Computed values

Within ωB97X-D3(BJ), gaseous MoO2(NH2)(iPr-amd) (name: amido(N,N'-diisopropylacetamidinato)dioxomolybdenum) is found to have a max. bond angle N-Mo-O of 122 degrees and an O–Mo–O valence angle of 113 degrees.